DFT results

CSi (#186), Ga_Si at the Si core of the vacancy-type Frank partial dislocation, polytype 4H, Burgers vector b = 1/4[0001], line sense ⟨11-20⟩, fault lying in (0001), best core structure located, defects 12.3 Å apart along the core | r2SCAN | dNN(Ga), bulk, q = -1 2.00 angstrom | Löwdin charge of Ga in the bulk, charge state -1 0.53 e
amorphous ternary oxide containing indium and gallium in a mole ratio of 1 to 2, O atom (bonded to 1 In and 2 Ga; 2.50 Å from the defect) at interstitial H (charge -1; as H on metal; nearest metals In at 1.8 Å, Ga at 2.3 Å, Ga at 2.5 Å, In at 3.0 Å and In at 3.1 Å) | LAK on r2SCAN geometries (remark: such values missed their lab check; a learned potential made the glass; usually not the lowest form at this charge) | ¹⁷O quadrupolar coupling constant C_Q 6.57 MHz
N2O* dissociation into N2* + O* on the Mo(110) surface at an acac coverage of 2.3 nm⁻², 1.75 nm² cell, acac: acetylacetonate | harmonic transition-state theory on r2SCAN+rVV10//rev-vdW-DF2 (remark: the same calculation in rev-vdW-DF2 missed its lab check on clean surfaces' barriers; the layer rearranges into a higher form than its reference, and a lower one may exist; the layer has a lower arrangement that the search missed) | log10(k_rev/s⁻¹) at 300 °C, per site at unit coverages -17.0
wet-etch reaction in which aqueous HF cleaves the P-O bond of PO(OH)2-OSi(OH)3 (a molecular model of phosphosilicate glass), extra explicit waters: 3, etchant: 1 M, mechanism: associative, path: alternative to the lowest found | ωB97M-V/SMD//B3LYP-D4 (remark: this method missed its lab check) | ΔG‡ at 25 °C (maximum rise in G from the reactants or any prior minimum) 124.2 kJ/mol
single Pd adatom on the Pt(100) surface | r2SCAN+rVV10 (remark: this method missed its lab check on metal adatoms) | Ead, free-atom reference (negative for exothermic adsorption) -4.390 eV
SnS-type PbSnSeTe monolayer in which Sn and Te sit on the upper side and Pb and Se on the lower side, in a form that is relaxed from a start with the two planes slid opposite ways, and the metals close together between the chalcogens, on the polar form's lattice | r2SCAN (remark: not checked against measurements) | relative energy (polar phase set to zero) 328.36 meV per 4-atom cell
Ti replacing Si at the Σ5 (210) symmetric tilt boundary about [001] in fluorite-structured NiSi2, 1 solute atom per 1.30 nm² | r2SCAN (remark: not checked against measurements; the fracture surfaces are metastable; the cut leaves faces that lie above the crystal's plain ones) | Rice-Wang change in work of separation per solute atom, solute at its most stable site on either fracture surface (negative if embrittling) 0.23 eV | change in the Griffith work of interfacial separation due to the solute (most stable site on either fracture surface) 0.03 J/m² | surface binding energy of the solute with respect to a substitutional site in bulk NiSi2, most stable site on either fracture surface, negative for binding -0.49 eV
F-covered Si(100)-p(2×1) with all dimers doubly occupied (one F per dimer Si), C atom (in C5H5N; bonded to H and 2 C; one of 3 alike) of reacted pyridine (inserted into a surface Si-Si bond), coverage 0.85 × 10¹⁴ cm⁻² | PBEsol ΔSCF on r2SCAN+rVV10 geometries (remark: not checked against measurements; other products may be lower) | C 1s core-level shift with respect to C with H and 2 C neighbors in free pyridine, mean over 3 such atoms -0.73 eV
intermetallic Al3Hf (#139), freestanding 2.96-nm-thick (101)-oriented thin film, D0₂₂ phase, N = 33 layers, Al-terminated both sides, cut at 0.90 Å above the next Al layer, 300 K, j ∥ [1-1-1] | PBEsol + non-self-consistent spin-orbit coupling on rescaled r2SCAN geometries (remark: not checked against measurements; partly reconstructed from the ideal cut) | ballistic conductance per unit width at E − EF = -0.2 eV 17.4 G₀/nm | ballistic conductance per unit width at E − EF = -0.1 eV 16.1 G₀/nm | ballistic conductance per unit width at E − EF = +0.1 eV 13.6 G₀/nm | ballistic conductance per unit width at E − EF = +0.2 eV 12.0 G₀/nm
rhombohedral perovskite AlLaO3, substitutional Bi on the Al site, total spin moment of 1 μB in the +1 charge state and 0 μB in the 0 charge state | r2SCAN (remark: one charge is never the lowest (negative U)) | mass-weighted lattice relaxation ΔQ between the +1 and 0 charge states 4.40 amu^½ Å | maximum displacement of any atom between the q = +1 and q = 0 geometries 0.35 angstrom
cleavage of the Si–H bond in Si(SiH3)(OH)2-H (Si cluster model) by aqueous NH2O⁻, associative attack at 1 molar etchant, with 3 more water molecules included explicitly | ωB97M-V/C-PCM//B3LYP-D4 (remark: this method missed its lab check; a lower path may exist) | ΔG‡ at 25 °C (maximum rise in G from the reactants or any prior minimum) 62.7 kJ/mol | base-10 logarithm of the per-bond Eyring rate in s⁻¹ at 25 °C and an etchant concentration of 1 mol L⁻¹ 1.8
amorphous In-Ga-Zn oxide (In:Ga:Zn = 1:3:6), In atom (bonded to 6 O; 3.97 Å from the defect) at an O vacancy (charge +2; the missing O was bonded to 2 Ga and 1 Zn; nearest metals Ga at 2.0 Å, Zn at 2.5 Å, Zn at 3.1 Å, Ga at 3.2 Å and Zn at 3.4 Å) | LAK on r2SCAN geometries (remark: such values missed their lab check, which had only other elements; a learned potential made the glass; includes a lasting rearrangement of the glass) | ¹¹⁵In C_Q 152 MHz
SiHI2 adsorbed on the CH3-precovered, Si-terminated C54-TiSi2(111) surface (10.3 CH3/nm²), surface cell area 1.36 nm² | rev-vdW-DF2 (remark: this method missed its lab check on clean surfaces; the surface itself rearranges; includes a transfer of charge that depends on the cell, and is probably overstated; the layer has a lower arrangement that the search missed; may include a further rebuilding of the surface; it binds differently on the clean surface) | ΔE_ads relative to the clean surface (positive = weaker adsorption) 1.60 eV
H-covered diamond(001)-2×1, neutral Al atom on C's site, 1.01 nm² cell | rev-vdW-DF2//r2SCAN+rVV10 (remark: r2SCAN+rVV10 missed its lab check; includes a rearrangement of the surface) | energy of the atom in the outermost layer relative to the ninth layer -5.30 eV | energy of the atom in the third layer under a dimer row relative to the ninth layer -0.70 eV
SiH3CH2CHCH2(a) → SiH2CH2CHCH2(a) + H(a) on CoSi2(110)-Co/Si | rev-vdW-DF2 (remark: it probably has a faster way to split; the saddle is mainly another motion than the bond's breaking) | Si-H bond length in the transition state (breaking bond) 1.52 angstrom | abs(ν_imag) at the TS, rigid slab 24 1/cm | net adsorbate charge at the transition state from Bader analysis -0.16 e | change in forward activation energy on including zero-point energy -0.03 eV
rutile GeO2, substitutional Ga on the Ge site complexed with substitutional Ga on the Ge site, charge 0, spin 1, about Cs symmetry, nucleus: O with 3 Ge at 1.89 to 1.90 Å, 2.61 Å from the atom with the most spin, mean of 2 alike | PBEsol on HSE06 geometries (remark: not a gapped ground state in this method) | isotropic ¹⁷O HFCC -1.43 MHz | electron–nuclear dipolar coupling constant T for ¹⁷O (A∥ = A_iso + 2T) -3.61 MHz | quadrupolar coupling constant χ of oxygen-17 7.02 MHz | local spin population from Voronoi analysis 0.045 electrons
aqueous [Mn(C6H5O7)(OH)(H2O)4]²⁻, distorted octahedral, sextet, ligand bound by 1 carboxyl O, protonated at alcohol O; ligand, in any protonation state: citrate | ωB97M-V/SMD//B3LYP-D4 with no outer waters | IAO partial charge of Mn 1.43 e | q_IAO(cit) -2.60 e | mean IAO partial charge on the H₂O ligands -0.02 e | IAO partial charge of the OH ligand -0.75 e | most positive H atomic charge (IAO) 0.418 e | integrated spin density on Mn 4.79
fluorinated monoclinic ZrO2(-111), with 18.0 F per nm², reaction Zr* + 4 F* + 4 CH4(g) → Zr vacancy + Zr(CH3)4(g) + 4 HF(g) at a top Zr atom (originally bonded to 6 F; already out on the surface, 6.4 Å from its lattice site), in a rebuilt form of the surface, 1.33 nm² cell | rev-vdW-DF2//r2SCAN+rVV10 (remark: r2SCAN+rVV10 missed its lab check on which materials etch; the surface has many rebuilt forms, and lower ones may exist; the surface is metastable, as it has a lower form) | net reaction energy per atom removed 11.83 eV
Al(CH3)Cp adsorbed on Al/Cu-terminated θ-CuAl2(101) | rev-vdW-DF2 | Bader charge on the adsorbate (net) 0.31 e | ΔΦ (after minus before adsorption) at one adsorbate per 1.41 nm² -0.54 eV | highest harmonic wavenumber of the adsorbate 3131 1/cm
alpha-Al2O3 (#167), substitutional Ge on the Al site complexed with substitutional Y on the Al site, charge -1, atom: O with 2 Al at 1.80 to 1.92 Å, 1 Y at 2.05 Å and 1 Ge at 2.16 Å, 2.0 Å from the defect | r2SCAN | O Bader charge q (ground state) -1.53 e | defect-induced change in the Bader charge on oxygen 0.15 e
the reaction Rh(Me-amd)(CO)2* → Rh(CO)2* + Me-amd* on Rh(111) precovered with 5.1 C2H5 per nm², 1.57 nm² cell, Me-amd: N,N'-dimethylacetamidinate | harmonic transition-state theory on optB88-vdW//rev-vdW-DF2 (remark: the same calculation in rev-vdW-DF2 missed its lab check on clean surfaces' barriers; a ligand is bound by another atom than usual; no saddle, and the path may rise further; may be too fast, as any rise to the separated fragments isn't counted) | log10 k_fwd (s⁻¹) at 200 °C -3.7 | log10 k_fwd (s⁻¹) at 300 °C -1.0 | log10 k_fwd (s⁻¹) at 400 °C 0.8
clean monoclinic HfO2(001) surface, F atom (bonded to C, and to Hf of the surface; F-C 1.43 Å, F-surface Hf 2.43 Å) of intact adsorbed hexafluorobutadiene, coverage 0.95 × 10¹⁴ cm⁻² | r2SCAN+rVV10 (remark: the surface is metastable, as it has a lower form; at best metastable, as a reacted form is lower; a bond of the surface opens) | height h above the top non-H atom of the adsorbate-free slab 1.0 angstrom
C (#227), C self-interstitial, charge -1, D2 but nearly D2d symmetry | r2SCAN | d_min(C–C) at the defect 1.292 angstrom | net μ_spin 1 μ_B
the reaction SiH3Cl* → SiH2Cl* + H* on Si-terminated tetragonal WSi2(112) precovered with 9.6 Si per nm², 1.24 nm² cell | harmonic transition-state theory on RPBE//rev-vdW-DF2 (remark: the surface itself rearranges; the reactant is unbound in this method, so this means little) | log10 k_fwd (s⁻¹) at 200 °C 8.7 | log10 k_fwd (s⁻¹) at 300 °C 9.2 | log10 k_fwd (s⁻¹) at 400 °C 9.6